Simulation summary

r2SCAN gives zinc aluminum sulfide (Zn₃Al₂S₆) (space group R3) a 11 component of the elastic stiffness tensor in Voigt notation of 90.2 GPa, a 12 component of the elastic stiffness tensor in Voigt notation of 34.2 GPa, a 13 component of the elastic stiffness tensor in Voigt notation of 28.6 GPa, a 33 component of the elastic stiffness tensor in Voigt notation of 124 GPa, a 44 component of the elastic stiffness tensor in Voigt notation of 27.4 GPa and a 14 component of the elastic stiffness tensor in Voigt notation of 0.0 GPa.
r2SCAN gives BaSr₂Zn₆Al₃ intermetallic (space group P4/mmm) a 11 component of the elastic stiffness tensor in Voigt notation of 95.2 GPa, a 12 component of the elastic stiffness tensor in Voigt notation of 14.3 GPa, a 13 component of the elastic stiffness tensor in Voigt notation of 29.2 GPa, a 33 component of the elastic stiffness tensor in Voigt notation of 65.7 GPa, a 44 component of the elastic stiffness tensor in Voigt notation of 36.7 GPa and a 66 component of the elastic stiffness tensor in Voigt notation of 27.7 GPa.
r2SCAN+rVV10 predicts that chromium titanium telluride (CrTi₂Te₆) (space group P-3m1) has a 11 component of the elastic stiffness tensor in Voigt notation of 79.9 GPa, a 12 component of the elastic stiffness tensor in Voigt notation of 20.2 GPa, a 13 component of the elastic stiffness tensor in Voigt notation of 21.2 GPa, a 33 component of the elastic stiffness tensor in Voigt notation of 42.4 GPa, a 44 component of the elastic stiffness tensor in Voigt notation of 15.5 GPa and a 14 component of the elastic stiffness tensor in Voigt notation of -6.2 GPa.
r2SCAN gives LaHfNbIr₂ intermetallic (space group I-4m2) a 11 component of the elastic stiffness tensor in Voigt notation of 233 GPa, a 12 component of the elastic stiffness tensor in Voigt notation of 114 GPa, a 13 component of the elastic stiffness tensor in Voigt notation of 112 GPa, a 33 component of the elastic stiffness tensor in Voigt notation of 197 GPa, a 44 component of the elastic stiffness tensor in Voigt notation of 33.4 GPa and a 66 component of the elastic stiffness tensor in Voigt notation of 66.3 GPa.
r2SCAN+rVV10 gives PS₂ (space group C2) a 46 component of the elastic stiffness tensor in Voigt notation of -2.9 GPa.
r2SCAN+U predicts that Fe2RhO6 (space group P42/mnm) has a 11 component of the elastic stiffness tensor in Voigt notation of 247 GPa, a 12 component of the elastic stiffness tensor in Voigt notation of 177 GPa, a 13 component of the elastic stiffness tensor in Voigt notation of 152 GPa, a 33 component of the elastic stiffness tensor in Voigt notation of 386 GPa, a 44 component of the elastic stiffness tensor in Voigt notation of 96.3 GPa and a 66 component of the elastic stiffness tensor in Voigt notation of 176 GPa.
r2SCAN predicts that Pd₈SiSb₂ (space group C2/m) has a 11 component of the elastic stiffness tensor in Voigt notation of 193 GPa, a 12 component of the elastic stiffness tensor in Voigt notation of 114 GPa, a 13 component of the elastic stiffness tensor in Voigt notation of 123 GPa, a 22 component of the elastic stiffness tensor in Voigt notation of 228 GPa, a 23 component of the elastic stiffness tensor in Voigt notation of 163 GPa and a 33 component of the elastic stiffness tensor in Voigt notation of 175 GPa.
r2SCAN+rVV10 predicts that C₁₀H₁₂Br₁₀S₈ (space group P-1) has a 45 component of the elastic stiffness tensor in Voigt notation of -2.7 GPa, a 46 component of the elastic stiffness tensor in Voigt notation of -0.5 GPa and a 56 component of the elastic stiffness tensor in Voigt notation of 0.6 GPa.